First-principles data

alpha-Al2O3 (R-3c), C on Al's site next to Zn on Al's site, charge +3, spin 3/2, about C3 symmetry, nucleus: Al with 6 O at 1.84 to 2.00 Å, 1.86 Å from the atom with the most spin, mean of 3 alike by DD-PBE0 on HSE06 geometries (remark: a state with opposed spins is lower; the ground state is unsure; the isotropic part lacks core polarization) => isotropic ²⁷Al hyperfine coupling a -6.70 MHz, axial ²⁷Al hyperfine coupling b (A∥ = a + 2b) 0.44 MHz